## Ge(001) 2×1 surface without co-adsorbates, reaction BH* → B* + H* (decomposition of an adsorbed fragment; the group's H moves to a surface Ge atom that is bonded to its site) bridging neighbouring atoms of two dimers in one row (Ge and Ge), in-plane supercell area 2.56 nm²
HSE06-D3(BJ)//r2SCAN+rVV10 results
remark: not checked against measurements; the surface rearranged as it relaxed
ΔEr to the product at the lowest-energy site found: 0.80 eV

## *CH3CH(CH3)NCH2 → *CH3CH(CH3)NCH + *H over Ni(111)
RPBE//rev-vdW-DF2 results
remark: not checked against measurements
ΔE of reaction with adsorbates at infinite separation: -0.42 eV

## splitting of surface-bound N2H4 into 2 surface-bound NH2 fragments on iridium(111) with a pre-existing fluorine coverage of 13.6 atoms per nm², slab cell with a surface area of 1.03 nm²
RPBE//rev-vdW-DF2 results
remark: not checked against measurements
ΔE of reaction with adsorbates at infinite separation: 0.28 eV

## reaction Sc(CH3NC(CH3)NCH2)Cp2* → ScCp2* + CH3NC(CH3)NCH2* on Al/Sc-terminated Al3Sc(111)
rev-vdW-DF2 results
remark: this method puts whole depositions too far uphill
ΔE of reaction with adsorbates at infinite separation: -0.46 eV

## *SiH2CH2CHCH2 → *SiHCH2CHCH2 + *H on the Ni/Si-terminated NiSi(111) facet
optB88-vdW//rev-vdW-DF2 results
remark: not checked against measurements; the surface itself rearranges
ΔE of reaction with adsorbates at infinite separation: -0.53 eV

## CHCHO(ads) → HCO(ads) + CH(ads) on Mo(111)
r2SCAN+rVV10//rev-vdW-DF2 results
remark: not checked against measurements
ΔE of reaction with adsorbates at infinite separation: 0.34 eV

## CH4(a) → CH3(a) + H(a) on the Si-terminated (110) face of Mo5Si3
optB88-vdW//rev-vdW-DF2 results
remark: not checked against measurements
ΔE of reaction with adsorbates at infinite separation: -0.22 eV

## a-HfO2 with a surface OH coverage of 6.7 per nm², reaction [C4H9S]* + Hf(NEtMe)4 → NEtMe* + [C4H9S]Hf(NEtMe)3 (Hf(NEtMe)4 = tetrakis(ethylmethylamido)hafnium) at a full inhibitor layer of butanethiol (bound by BuSH + OH* → C4H9S* + H2O; 3.3 per nm²), less one molecule per cell,, in-plane cell area 1.19 nm²
optB88-vdW//r2SCAN+rVV10 results
remark: not checked against measurements; one patch of a glass that a learned potential made
reaction energy from the separated reactants to the adsorbed products: -0.03 eV

## the reaction SiIN(C(CH3)(NCH3))(CH3)* → SiN(C(CH3)(NCH3))(CH3)* + I* on Si-terminated IrSi(011) (axes b < a < c)
rev-vdW-DF2 results
remark: not checked against measurements
ΔE of reaction with adsorbates at infinite separation: -0.06 eV

## amorphous Al2O3 with 7.2 OH per nm², reaction [CH3O3S]* + MoO2Cl2 → Cl* + [CH3O3S]MoO2Cl at a full inhibitor layer of methanesulfonic acid (bound by MeSO3H + OH* → CH3SO3* + H2O; 3.6 per nm²), 1.11 nm² cell
rev-vdW-DF2//r2SCAN+rVV10 results
remark: not checked against measurements; one patch of a glass that a learned potential made; the slab has a lower form
overall energy change of reaction from isolated reactants to isolated products: 0.91 eV

## the reaction Co(CH2CHCH2)* → Co* + CH2CHCH2* on Co/Si-terminated CoSi(100) precovered with 8.5 SiCl per nm², 1.17 nm² cell
rev-vdW-DF2 results
remark: this method puts whole depositions too far uphill; the layer rearranges into a higher form than its reference, and a lower one may exist; the program warned about an electronic state; an adsorbed state may be short-lived; the search may have missed a lower arrangement of the layer
ΔE of reaction with adsorbates at infinite separation: 0.23 eV

## the reaction Ta(NH3)F3* → TaF3* + NH3* on N-terminated ε-TaN(10-11)
RPBE//rev-vdW-DF2 results
remark: this method puts whole depositions too far uphill
ΔE of reaction with adsorbates at infinite separation: -0.64 eV

## *AlF3 → *AlF2 + *F over Ru(0001)
optB88-vdW//rev-vdW-DF2 results
remark: this method puts whole depositions too far uphill
ΔE of reaction with adsorbates at infinite separation: 0.93 eV

## clean (111) surface of copper, reaction FC6H4NH2 → C6H5FN* + H* (by N-H scission), in-plane cell area 0.88 nm²
optB88-vdW//r2SCAN+rVV10 results
remark: not checked against measurements
adsorbed-product state energy with respect to the isolated reactants (with annealing of the surface): -0.32 eV

## the reaction H2* + Br* → HBr* + H* on Mo/N-terminated β-Mo2N(001)
RPBE//rev-vdW-DF2 results
remark: not checked against measurements
ΔE of reaction with adsorbates at infinite separation: 1.68 eV

## Ir(CH2CHCH2)(CO)3* + H* → Ir(CO)3* + CH3CHCH2* step on the (110) surface of IrAl with mixed Al/Ir termination
r2SCAN+rVV10//rev-vdW-DF2 results
remark: this method puts whole depositions too far uphill
ΔE of reaction with adsorbates at infinite separation: -0.17 eV

## adsorbed-state conversion of Ti(NH2)Br into Ti(HBr)(NH) on (100)-oriented TiN with nitrogen/titanium surface termination
rev-vdW-DF2 results
remark: this method puts whole depositions too far uphill
ΔE of reaction with adsorbates at infinite separation: 2.90 eV

## the reaction AlH3Cl* + RhCl2* → AlH2Cl* + RhHCl2* on Al/Rh-terminated RhAl(110)
rev-vdW-DF2 results
remark: this method puts whole depositions too far uphill
ΔE of reaction with adsorbates at infinite separation: -0.16 eV

## the reaction H2* → 2 H* on Si-terminated CoSi2(111) precovered with 16.1 Si per nm², 1.12 nm² cell
r2SCAN+rVV10//rev-vdW-DF2 results
remark: not checked against measurements
ΔE of reaction with adsorbates at infinite separation: -1.01 eV

## the reaction SiCl2OCH(CH2N(CH3)2)(CH3)* → dmap* + SiCl2* on Si-terminated NiSi2(111), dmap: 1-dimethylamino-2-propoxide
rev-vdW-DF2 results
remark: not checked against measurements
ΔE of reaction with adsorbates at infinite separation: 0.25 eV

## reaction Rh(cod)* + O* → Rh* + cyclo[CH(O)CH2CH2CHCHCH2CH2CH]* on Rh(111), cod: 1,5-cyclooctadiene
r2SCAN+rVV10//rev-vdW-DF2 results
remark: this method puts whole depositions too far uphill; the slab's lower magnetic state isn't used
ΔE of reaction with adsorbates at infinite separation: 1.44 eV

## reaction Ru(acac)3* → Ru(CH3C(O)CC(CH3)O)(acac)2* + H* on Al-terminated RuAl(100), acac: acetylacetonate
r2SCAN+rVV10//rev-vdW-DF2 results
remark: this method puts whole depositions too far uphill; close to its periodic image, so may depend on the cell's size
ΔE of reaction with adsorbates at infinite separation: -2.31 eV

## amorphous SiO2 with 4.1 OH per nm², reaction O-H* + (O)2Zr(C5H5)(NMe2)* → (O)3Zr(C5H5)* + HNMe2 (later ligand exchange; following O-H* + ZrCp(NMe2)3 → O-Zr(C5H5)(NMe2)2* + HNMe2 and then O-H* + O-Zr(C5H5)(NMe2)2* → (O)2Zr(C5H5)(NMe2)* + HNMe2; the grafted Zr is bonded to two O of the surface), 1.45 nm² cell
ωB97M-V//r2SCAN+rVV10 results
remark: not checked against measurements; may be largely strain; one patch of a glass that a learned potential made
ΔE to the non-interacting products (reaction energy): 0.16 eV
ΔE(ads. products), pre-desorption reaction energy: -0.45 eV
energy of desorption of the gaseous product: 0.61 eV

## amorphous Si3N4 with 4.3 NH2 and 4.3 NH per nm², reaction ZrCl4 → ZrCl3* + Cl*, 1.16 nm² cell
r2SCAN+rVV10 results
remark: not checked against measurements; its edge-sharing tetrahedra may be unusually reactive; one patch of a glass that a learned potential made; other bonds change too; the slab has a lower form
reaction energy from the separated reactants to the adsorbed products: -2.00 eV

## CHCC* → CCC* + H* on the Al-terminated θ-CuAl2(001) surface
r2SCAN+rVV10//rev-vdW-DF2 results
remark: not checked against measurements; the surface itself rearranges
ΔE of reaction with adsorbates at infinite separation: 1.07 eV

## splitting of CHNH* into CH* and NH* on the Mo3Si(110) surface with silicon as the outermost layer
r2SCAN+rVV10//rev-vdW-DF2 results
remark: not checked against measurements
ΔE of reaction with adsorbates at infinite separation: -0.30 eV

## SiHF(a) → SiF(a) + H(a) on the Si-terminated (10-12) face of TaSi2
rev-vdW-DF2 results
remark: not checked against measurements; the surface itself rearranges
ΔE of reaction with adsorbates at infinite separation: -0.17 eV

## dissociation of adsorbed Al(N(CH3)2)2Br into adsorbed Al(N(CH3)2)2 and Br on Al-terminated Al3Ta(110)
RPBE//rev-vdW-DF2 results
remark: this method puts whole depositions too far uphill
ΔE of reaction with adsorbates at infinite separation: 0.32 eV

## the reaction HF* + O* → OH* + F* on Co(0001)
RPBE//rev-vdW-DF2 results
remark: not checked against measurements
ΔE of reaction with adsorbates at infinite separation: -0.29 eV

## amorphous hydrogenated silicon carbonitride (a-SiCN:H) containing 21 at.% hydrogen (Si46N32C26H28 model), reaction Si-H + NH3 → Si-NH2 + H2 of one molecule with one Si-H bond, min. found across such bonds
r2SCAN+rVV10 results
remark: this method missed its lab check on reaction energies; the glass is a bond-switching model; this glass's gap and easiest reactions may be those of defects
ΔE_rxn (vs. free molecule + empty glass, by-product removed to the gas phase, negative = favourable): -0.87 eV

## dimerized (100) face of Si0.5Ge0.5 (2×1 reconstruction, every dimer atom singly H-terminated), reaction Si-H* + AsH3 → Si-AsH2* + H2, in-plane cell area 1.22 nm²
optB88-vdW//r2SCAN+rVV10 results
remark: not checked against measurements; one random arrangement of the alloy
reaction energy from the separated reactants to the adsorbed products: -0.52 eV
overall energy change of reaction from isolated reactants to isolated products: -0.48 eV
energy required to desorb the gaseous product: 0.04 eV

## Mo native oxide, modeled as a-MoO3 with 4.1 OH/nm², reaction O-H* + Ru(chd)(CO)3 → O-Ru(CO)3(chd·H)* (Ru(chd)(CO)3 = tricarbonyl(1,3-cyclohexadiene)ruthenium), in-plane cell area 1.46 nm²
r2SCAN+rVV10 results
remark: not checked against measurements; one patch of a glass that a learned potential made
reaction energy from the separated reactants to the adsorbed products: -1.13 eV